Calculated properties

trigonal GaAg2In6 (P-3m1, trigonal), with the lattice vectors of Mg6Ag2Ga | r2SCAN | calculated electronic band gap 0.00 eV
high-pressure clinoenstatite (magnesium metasilicate) (C2/c, monoclinic), +1.8% shear, axes [001] and [010] | HSE06 | calculated electronic band gap 6.66 eV; vs lab value: unstrained MgSiO3 (enstatite, Pbca): band gap 8.8 eV (300 K, normal-incidence specular reflectance)
hexagonal Ni3Ge (P63/mmc, hexagonal) | r2SCAN+rVV10 | calculated electronic band gap 0.00 eV
ScPt5As (P4/mmm), on the lattice of ScPt5P | LDA | calculated electronic band gap 0.00 eV
orthorhombic TaMo2TiSi4 (Pmm2, orthorhombic), -1.2% (100) biaxial strain | HSE06 | calculated electronic band gap 0.00 eV
orthorhombic Al2CoTeO8 (Cmmm, orthorhombic) | HSE06 | calculated electronic band gap 1.82 eV
UCo2Ni2Sn (Imm2), +2.4% biaxial strain in the (100) plane | r2SCAN | calculated electronic band gap 0.00 eV
Ta2Si (I4/mcm), +1.6% uniaxial strain along [100], other dimensions held | r2SCAN+SOC | calculated electronic band gap 0.00 eV; vs lab value: unstrained Ta2Si (I4/mcm): band gap 0 eV (metallic, no gap)
monoclinic C6H6IP (P21/m, monoclinic), -2.4% [010] uniaxial strain | r2SCAN+D3(BJ) | calculated electronic band gap 2.81 eV
rhombohedral GaIn6N7 (R3, rhombohedral), uniaxially strained by +2.4% along [1-100], zero transverse strain | N12 | calculated electronic band gap 0.00 eV
NaVN2 (Fd-3m) | LDA | calculated electronic band gap 0.45 eV
monoclinic Al2B4As3PSb2 (Cm, monoclinic), uniaxially strained by +3% along [010], zero transverse strain | SCAN+rVV10 | calculated electronic band gap 0.53 eV
orthorhombic Zr3CdN (Cmcm, orthorhombic) | TM | calculated electronic band gap 0.00 eV
tetragonal Ga2HgCoSr (P4/mmm, tetragonal) | HSE06 | calculated electronic band gap 0.00 eV
tetragonal AuTa (P4/mmm, tetragonal) | HSE06 | calculated electronic band gap 0.00 eV
Hf2TaMoGe2 (Pmc21) | PBEsol | calculated electronic band gap 0.00 eV
monoclinic Ge4Si5C3 (Pm, monoclinic), at p = 8 GPa | r2SCAN | calculated electronic band gap 0.00 eV
trigonal ordered Be2ZnSe2.5Te0.5 (P3m1, trigonal), -0.5% (0001) biaxial strain | HSE06 | calculated electronic band gap 2.86 eV
trigonal Ta3NaK2O9 (P-3m1, trigonal), -1.6% (0001) biaxial strain | r2SCAN | calculated electronic band gap 2.64 eV
orthorhombic BiSnAg2Au2 (Cmcm, orthorhombic) | PBEsol | calculated electronic band gap 0.00 eV
Zr2SnSSe5 (Cm), +0.8% biaxial strain in the (001) plane | LDA | calculated electronic band gap 0.00 eV
orthorhombic C3S2 (carbon subsulfide) (Cmce, orthorhombic) | HSE06+D3(BJ) | calculated electronic band gap 2.50 eV
GdVO4 (I41/amd), +0.5% uniaxial strain along [110] | HSE06 | calculated electronic band gap 4.44 eV
MgCo2 (Fd-3m) | PBEsol | calculated electronic band gap 0.00 eV